Relaxed structures from a DFT study of the etch step (*O)2SiF2 + Cl(g) → (*O)SiClF2 + *O• (Cl• breaking the Si-O back bond, from the Si side; once the site has reacted with 1 HF) on α-cristobalite SiO2(101) with 4.9 F per nm²

They can include metastable forms and reference structures, such as a clean host or a free molecule. Learned potentials proposed many of the starting structures, and made any amorphous part.

A slab (ClF9H9O56Si32, net moment 1 μB), relaxed in r2SCAN+rVV10 with the first 40 atoms held:
107
Lattice="12.8567 0 0 -2.0524 12.6918 0 0 0 25" pbc="T T F"
H 7.08 2.814 6
H 3.353 5.987 6
H -0.375 9.16 6
H 8.755 12.333 6
H 1.73 0.184 6.474
H 10.859 3.357 6.474
H 7.132 6.53 6.474
H 3.405 9.703 6.474
O 5.86 1.102 7.332
O 2.133 4.275 7.332
O 11.262 7.448 7.332
O 7.535 10.621 7.332
Si 6.589 2.542 7.355
Si 2.862 5.715 7.355
Si -0.866 8.888 7.355
Si 8.264 12.061 7.355
Si 2.254 0.295 7.843
O 9.267 0.518 7.774
Si 11.383 3.467 7.843
O 5.539 3.691 7.774
Si 7.656 6.64 7.843
O 1.812 6.864 7.774
Si 3.929 9.813 7.843
O 10.941 10.037 7.774
O 0 2.816 7.898
O 9.129 5.989 7.898
O 5.402 9.162 7.898
O 1.675 12.335 7.898
Si 5.232 0.017 8.345
O 2.383 1.84 8.29
Si 1.505 3.19 8.345
O 11.512 5.013 8.29
Si 10.634 6.363 8.345
O 7.785 8.186 8.29
Si 6.907 9.536 8.345
O 4.058 11.358 8.29
O 7.806 2.577 8.414
O 4.078 5.75 8.414
O 0.351 8.923 8.414
O 9.481 12.096 8.414
Si 9.102 1.717 8.846
Si 5.378 4.892 8.847
Si 1.65 8.066 8.844
Si 10.78 11.238 8.846
O 10.407 2.672 8.866
O 6.682 5.844 8.865
O 2.954 9.019 8.866
O -0.773 12.193 8.865
O 5.264 0.645 9.832
O 1.538 3.822 9.832
O 10.662 6.986 9.836
O 6.921 10.178 9.827
O 8.889 1.128 10.334
O 5.183 4.303 10.338
O 1.444 7.481 10.332
O 10.593 10.65 10.335
O 5.824 8.257 11.235
Si 4.714 0.403 11.323
O 0.204 2.105 11.275
Si 0.954 3.535 11.307
O 9.331 5.309 11.335
Si 10.107 6.729 11.33
Si 6.377 9.786 11.293
O 2.035 11.614 11.417
O 3.56 1.487 11.659
O -0.088 4.694 11.714
O 9.082 7.899 11.739
O 5.157 10.782 11.674
Si 9.512 1.294 11.812
Si 5.769 4.381 11.844
O 3.555 6.971 11.838
Si 2.073 7.61 11.815
Si -1.658 10.816 11.826
O 10.967 0.612 11.889
O 7.252 3.741 11.906
O -0.17 10.186 11.89
O 9.674 2.852 12.209
O -1.532 12.369 12.246
Si 12.475 1.004 12.299
Si 8.755 4.169 12.312
Si 5.075 7.282 12.273
O 2.203 9.153 12.276
O 5.906 0.656 12.373
O 2.153 3.558 12.391
O 5.887 5.903 12.361
O 11.333 6.756 12.382
O 7.581 9.924 12.362
Si 1.337 10.506 12.353
H 4.757 10.608 12.535
Si 3.441 2.666 12.759
O 4.775 3.56 12.804
Si -0.224 5.895 12.784
O 1.101 6.809 12.818
Si 8.899 9.109 12.797
O 10.215 10.036 12.831
O 8.532 0.545 12.861
Si 7.047 0.5 13.475
F 12.532 1.62 13.743
F 5.076 7.995 13.679
F 8.788 4.711 13.786
F 1.351 11.038 13.832
F 3.246 2.035 14.181
F -0.428 5.306 14.221
F 8.694 8.519 14.234
F 4.793 11.822 14.224
F 6.904 1.651 14.526
Cl 8.075 12.132 14.874

A slab (ClF9H9O56Si32, net moment 1 μB), relaxed in r2SCAN+rVV10 with the first 40 atoms held:
107
Lattice="12.8567 0 0 -2.0524 12.6918 0 0 0 25" pbc="T T F"
H 7.08 2.814 6
H 3.353 5.987 6
H -0.375 9.16 6
H 8.755 12.333 6
H 1.73 0.184 6.474
H 10.859 3.357 6.474
H 7.132 6.53 6.474
H 3.405 9.703 6.474
O 5.86 1.102 7.332
O 2.133 4.275 7.332
O 11.262 7.448 7.332
O 7.535 10.621 7.332
Si 6.589 2.542 7.355
Si 2.862 5.715 7.355
Si -0.866 8.888 7.355
Si 8.264 12.061 7.355
Si 2.254 0.295 7.843
O 9.267 0.518 7.774
Si 11.383 3.467 7.843
O 5.539 3.691 7.774
Si 7.656 6.64 7.843
O 1.812 6.864 7.774
Si 3.929 9.813 7.843
O 10.941 10.037 7.774
O 0 2.816 7.898
O 9.129 5.989 7.898
O 5.402 9.162 7.898
O 1.675 12.335 7.898
Si 5.232 0.017 8.345
O 2.383 1.84 8.29
Si 1.505 3.19 8.345
O 11.512 5.013 8.29
Si 10.634 6.363 8.345
O 7.785 8.186 8.29
Si 6.907 9.536 8.345
O 4.058 11.358 8.29
O 7.806 2.577 8.414
O 4.078 5.75 8.414
O 0.351 8.923 8.414
O 9.481 12.096 8.414
Si 9.103 1.717 8.848
Si 5.377 4.894 8.845
Si 1.649 8.066 8.846
Si 10.78 11.238 8.845
O 10.406 2.67 8.867
O 6.68 5.846 8.864
O 2.952 9.021 8.862
O -0.774 12.194 8.863
O 5.285 0.624 9.846
O 1.517 3.83 9.828
O 10.646 7.011 9.826
O 6.982 10.142 9.831
O 8.885 1.104 10.332
O 5.172 4.305 10.33
O 1.445 7.485 10.335
O 10.587 10.657 10.335
H 5.386 11.919 10.887
Si 4.647 0.489 11.326
O 0.088 2.224 11.312
Si 0.892 3.628 11.301
O 9.186 5.449 11.318
Si 10.023 6.832 11.304
Si 6.309 9.97 11.291
O 5.546 8.549 11.388
O 1.865 11.749 11.425
O 5.218 11.156 11.453
O 3.568 1.672 11.571
O -0.117 4.836 11.647
O 9.038 8.06 11.653
Si 9.449 1.389 11.833
Si 5.719 4.506 11.839
Si 2.002 7.69 11.84
Si -1.713 10.887 11.837
O 10.894 0.694 12.003
O 7.181 3.833 11.98
O 3.461 7.018 11.975
O -0.245 10.239 11.987
O 9.63 2.976 12.073
O 5.871 6.068 12.213
O 2.152 9.253 12.211
O -1.578 12.461 12.177
Si 12.421 1.083 12.318
Si 8.7 4.269 12.297
O 5.8 0.696 12.422
O 2.07 3.64 12.404
O 11.213 6.82 12.395
Si 4.978 7.399 12.358
O 7.485 10.045 12.397
Si 1.279 10.591 12.376
Si 3.403 2.796 12.727
O 4.682 3.766 12.821
Si -0.313 5.991 12.763
O 0.967 6.962 12.837
Si 8.818 9.216 12.765
O 10.105 10.183 12.844
O 8.416 0.729 12.862
Si 6.962 0.581 13.518
F 12.559 1.628 13.793
F 8.822 4.77 13.779
F 5.055 7.909 13.841
F 1.354 11.088 13.864
F 3.238 2.087 14.116
F -0.499 5.331 14.171
F 8.629 8.555 14.173
F 4.806 11.924 14.3
F 6.766 1.751 14.546
Cl 10.354 2.211 15.418

A slab (ClF9H9O56Si32, net moment 1 μB), relaxed in r2SCAN+rVV10 with the first 40 atoms held:
107
Lattice="12.8567 0 0 -2.0524 12.6918 0 0 0 25" pbc="T T F"
H 7.08 2.814 6
H 3.353 5.987 6
H -0.375 9.16 6
H 8.755 12.333 6
H 1.73 0.184 6.474
H 10.859 3.357 6.474
H 7.132 6.53 6.474
H 3.405 9.703 6.474
O 5.86 1.102 7.332
O 2.133 4.275 7.332
O 11.262 7.448 7.332
O 7.535 10.621 7.332
Si 6.589 2.542 7.355
Si 2.862 5.715 7.355
Si -0.866 8.888 7.355
Si 8.264 12.061 7.355
Si 2.254 0.294 7.843
O 9.266 0.518 7.774
Si 11.383 3.467 7.843
O 5.539 3.691 7.774
Si 7.656 6.64 7.843
O 1.812 6.864 7.774
Si 3.929 9.813 7.843
O 10.942 10.037 7.774
O 0 2.816 7.898
O 9.129 5.989 7.898
O 5.402 9.162 7.898
O 1.675 12.335 7.898
Si 5.232 0.017 8.345
O 2.383 1.84 8.29
Si 1.505 3.19 8.345
O 11.512 5.013 8.29
Si 10.634 6.363 8.345
O 7.785 8.186 8.29
Si 6.907 9.536 8.345
O 4.058 11.358 8.29
O 7.806 2.577 8.414
O 4.078 5.75 8.414
O 0.351 8.923 8.414
O 9.48 12.096 8.414
Si 5.376 4.891 8.848
Si 1.65 8.065 8.845
Si 10.778 11.238 8.845
Si 9.1 1.714 8.85
O 10.406 2.671 8.866
O 6.681 5.844 8.866
O 2.953 9.019 8.865
O -0.775 12.195 8.865
O 5.251 0.645 9.838
O 1.554 3.848 9.82
O 10.661 7.007 9.828
O 6.928 10.182 9.823
O 8.897 1.119 10.338
O 5.179 4.294 10.335
O 1.452 7.47 10.332
O 10.588 10.644 10.332
Si 4.699 0.321 11.314
O 0.341 2.106 11.305
Si 1.035 3.562 11.318
O 9.377 5.326 11.343
Si 10.125 6.756 11.328
O 5.759 8.346 11.259
Si 6.343 9.862 11.292
O 1.898 11.584 11.266
O 5.162 10.918 11.612
O 9.091 7.922 11.745
O 11.065 0.64 11.771
Si 9.587 1.29 11.784
O 3.66 1.449 11.829
O 7.301 3.773 11.843
Si 5.819 4.407 11.818
O -0.033 4.687 11.753
Si 2.085 7.613 11.813
Si -1.664 10.797 11.825
O 3.562 6.965 11.853
O -0.209 10.101 11.912
O 9.725 2.853 12.176
O 2.21 9.162 12.248
O -1.469 12.35 12.228
Si 12.551 0.995 12.268
Si 8.797 4.162 12.288
O 5.934 5.946 12.287
Si 5.078 7.305 12.277
Si 1.308 10.49 12.295
O 5.895 0.436 12.439
O 2.272 3.607 12.354
O 11.364 6.778 12.363
O 7.547 9.963 12.374
H 4.97 11.1 12.54
Si 3.529 2.719 12.827
O 4.872 3.594 12.834
Si -0.204 5.912 12.793
O 1.117 6.827 12.833
Si 8.867 9.134 12.791
O 10.166 10.085 12.838
O 8.705 0.517 12.884
F 12.527 1.563 13.735
F 5.097 7.94 13.718
F 1.36 11.094 13.746
F 8.813 4.67 13.776
F -0.438 5.343 14.234
F 8.653 8.55 14.23
F 3.27 2.202 14.281
Si 8.468 0.048 14.389
F 5.444 11.495 14.365
F 7.77 1.181 15.21
Cl 8.129 12.197 15.283

A slab (ClF9H9O56Si32, net moment 1 μB), relaxed in r2SCAN+rVV10 with the first 40 atoms held:
107
Lattice="12.8567 0 0 -2.0524 12.6918 0 0 0 25" pbc="T T F"
H 7.08 2.814 6
H 3.353 5.987 6
H -0.375 9.16 6
H 8.755 12.333 6
H 1.73 0.184 6.474
H 10.859 3.357 6.474
H 7.132 6.53 6.474
H 3.405 9.703 6.474
O 5.86 1.102 7.332
O 2.133 4.275 7.332
O 11.262 7.448 7.332
O 7.535 10.621 7.332
Si 6.589 2.542 7.355
Si 2.862 5.715 7.355
Si -0.866 8.888 7.355
Si 8.264 12.061 7.355
Si 2.254 0.295 7.843
O 9.267 0.518 7.774
Si 11.383 3.467 7.843
O 5.539 3.691 7.774
Si 7.656 6.64 7.843
O 1.812 6.864 7.774
Si 3.929 9.813 7.843
O 10.941 10.037 7.774
O 0 2.816 7.898
O 9.129 5.989 7.898
O 5.402 9.162 7.898
O 1.675 12.335 7.898
Si 5.232 0.017 8.345
O 2.383 1.84 8.29
Si 1.505 3.19 8.345
O 11.512 5.013 8.29
Si 10.634 6.363 8.345
O 7.785 8.186 8.29
Si 6.907 9.536 8.345
O 4.058 11.358 8.29
O 7.806 2.577 8.414
O 4.078 5.75 8.414
O 0.351 8.923 8.414
O 9.481 12.096 8.414
Si 9.102 1.717 8.847
Si 5.376 4.892 8.845
Si 1.649 8.064 8.845
Si 10.779 11.237 8.845
O 10.407 2.672 8.867
O 6.681 5.844 8.865
O 2.952 9.02 8.865
O -0.776 12.195 8.865
O 5.253 0.638 9.84
O 1.546 3.84 9.824
O 10.666 7.009 9.826
O 6.945 10.165 9.828
O 8.908 1.13 10.342
O 5.171 4.298 10.33
O 1.447 7.468 10.331
O 10.582 10.647 10.331
Si 4.667 0.351 11.313
O 0.278 2.133 11.31
Si 0.997 3.579 11.316
O 9.337 5.343 11.315
Si 10.098 6.769 11.315
O 5.592 8.49 11.297
Si 6.32 9.937 11.304
O 1.839 11.631 11.281
O -0.06 4.725 11.724
O 9.066 7.943 11.708
O 5.226 11.069 11.657
Si 9.556 1.332 11.803
O 3.687 1.553 11.771
Si 5.789 4.478 11.814
Si 2.05 7.633 11.823
Si -1.682 10.809 11.827
O 11.02 0.665 11.863
O 7.259 3.817 11.88
O 3.515 6.966 11.907
O -0.229 10.117 11.929
H 5.564 11.866 12.091
O 9.677 2.89 12.206
O 5.935 6.038 12.202
O 2.191 9.189 12.225
O -1.499 12.368 12.217
Si 12.531 1.016 12.295
Si 8.759 4.212 12.299
Si 5.027 7.365 12.296
Si 1.288 10.513 12.308
O 2.212 3.621 12.376
O 11.311 6.781 12.379
O 7.537 9.974 12.374
O 5.817 0.428 12.483
Si 3.512 2.78 12.816
O 4.812 3.72 12.845
Si -0.242 5.929 12.789
O 1.058 6.872 12.838
Si 8.852 9.138 12.776
O 10.146 10.095 12.837
O 8.603 0.556 12.868
F 12.571 1.576 13.764
F 8.808 4.75 13.774
F 5.087 7.914 13.767
F 1.341 11.096 13.766
F -0.46 5.329 14.219
F 8.647 8.528 14.205
F 3.289 2.206 14.254
Si 8.127 0.776 14.4
F 7.195 2.034 14.491
F 5.297 12.189 14.845
Cl 9.719 1.07 15.584

A slab (ClF9H9O56Si32, net moment 1 μB), relaxed in r2SCAN+rVV10 with the first 40 atoms held:
107
Lattice="12.8567 0 0 -2.0524 12.6918 0 0 0 25" pbc="T T F"
H 7.08 2.814 6
H 3.353 5.987 6
H -0.375 9.16 6
H 8.755 12.333 6
H 1.73 0.184 6.474
H 10.859 3.357 6.474
H 7.132 6.53 6.474
H 3.405 9.703 6.474
O 5.86 1.102 7.332
O 2.133 4.275 7.332
O 11.262 7.448 7.332
O 7.535 10.621 7.332
Si 6.589 2.542 7.355
Si 2.862 5.715 7.355
Si -0.866 8.888 7.355
Si 8.264 12.061 7.355
Si 2.254 0.295 7.843
O 9.267 0.518 7.774
Si 11.383 3.467 7.843
O 5.539 3.691 7.774
Si 7.656 6.64 7.843
O 1.812 6.864 7.774
Si 3.929 9.813 7.843
O 10.941 10.037 7.774
O 0 2.816 7.898
O 9.129 5.989 7.898
O 5.402 9.162 7.898
O 1.675 12.335 7.898
Si 5.232 0.017 8.345
O 2.383 1.84 8.29
Si 1.505 3.19 8.345
O 11.512 5.013 8.29
Si 10.634 6.363 8.345
O 7.785 8.186 8.29
Si 6.907 9.536 8.345
O 4.058 11.358 8.29
O 7.806 2.577 8.414
O 4.078 5.75 8.414
O 0.351 8.923 8.414
O 9.481 12.096 8.414
Si 9.102 1.717 8.847
Si 5.376 4.892 8.845
Si 1.649 8.064 8.845
Si 10.779 11.237 8.845
O 10.407 2.671 8.867
O 6.682 5.844 8.865
O 2.952 9.019 8.864
O -0.776 12.195 8.864
O 5.249 0.635 9.842
O 1.545 3.841 9.824
O 10.665 7.011 9.825
O 6.956 10.162 9.827
O 8.898 1.136 10.344
O 5.173 4.298 10.331
O 1.446 7.468 10.33
O 10.582 10.646 10.331
Si 4.67 0.346 11.317
O 0.3 2.128 11.322
Si 1.006 3.579 11.32
O 9.349 5.33 11.304
Si 10.097 6.763 11.313
O 5.586 8.489 11.287
Si 6.317 9.933 11.297
O 1.827 11.633 11.283
O 5.215 11.065 11.625
O -0.056 4.72 11.731
O 9.059 7.931 11.711
O 11.029 0.669 11.831
Si 9.559 1.325 11.802
O 3.701 1.555 11.781
Si 5.794 4.484 11.813
Si 2.048 7.634 11.823
Si -1.687 10.805 11.83
O 7.263 3.822 11.884
O 3.513 6.965 11.908
O -0.234 10.111 11.934
H 5.55 11.881 12.025
O 9.673 2.879 12.222
O 5.936 6.043 12.199
O 2.188 9.19 12.224
O -1.502 12.362 12.226
Si 12.531 1.013 12.295
Si 8.766 4.21 12.299
Si 5.024 7.367 12.292
Si 1.282 10.512 12.31
O 2.227 3.63 12.373
O 11.311 6.777 12.376
O 7.526 9.967 12.375
O 5.829 0.393 12.481
Si 3.522 2.786 12.819
O 4.823 3.725 12.85
Si -0.242 5.928 12.791
O 1.056 6.873 12.838
Si 8.843 9.131 12.775
O 10.136 10.089 12.834
O 8.63 0.519 12.86
F 12.536 1.568 13.765
F 8.82 4.774 13.764
F 5.088 7.919 13.762
F 1.337 11.095 13.767
F -0.461 5.332 14.223
F 8.637 8.522 14.205
F 3.297 2.221 14.261
Si 8.25 0.481 14.431
F 5.441 11.832 14.697
Cl 7.148 2.06 14.986
F 9.583 0.47 15.257
